Computed values

| crystal | symmetry | theory | computed band gap [eV] |
|---|---|---|---|
| InGa<sub>2</sub>P<sub>3</sub> | I-4m2, #119 | HSE06@PBE | 2.02 |